DFT results

hybrid DFT (HSE06) predicts that the vacancy–Si complex (V_P–Si_In) in InP (charge-state-specific ground-state geometry) (remark: it may have changed its form) has a ΔEf at -2% biaxial strain in the (001) plane, lowest-energy defect orientation, q = 0 of -435 meV. hybrid DFT (HSE06) gives the Te–Al complex (Te_Si–Al_Si) in Si (charge-state-specific ground-state geometry) (remark: a charge isn't stable at this strain) a ΔEf at -2% biaxial strain in the (001) plane, lowest-energy defect orientation, q = 0 of 199 meV and a ΔEf at +2% biaxial strain in the (001) plane, lowest-energy defect orientation, q = 0 of -306 meV.